Within DFT-r2SCAN, BaBiCuF7 (P4/nmm) is found to have a crystallographic density D_x of 6.25 g/cm^3, a formation energy with respect to competing phases of 61 meV/atom and a cohesive energy (E_coh) of 4.25 eV/atom.

Within r2SCAN+rVV10, Bi2CdMg2 (No. 164) is found to have a crystallographic density D_x of 6.78 g/cm^3, a formation energy with respect to competing phases of 69 meV/atom, a cohesive energy (E_coh) of 2.15 eV/atom and a DOS at E_F of 0.17 per eV per atom.

Within DFT-r2SCAN, NbSrO2 (No. 2) is found to have a crystallographic density D_x of 5.51 g/cm^3, a cohesive energy (E_coh) of 6.10 eV/atom and a DOS at E_F of 0.142 per eV per atom.

Within r2SCAN+rVV10, HfO4C (No. 187) is found to have a crystallographic density D_x of 5.60 g/cm^3, a formation energy with respect to competing phases of 177 meV/atom and a cohesive energy (E_coh) of 6.75 eV/atom.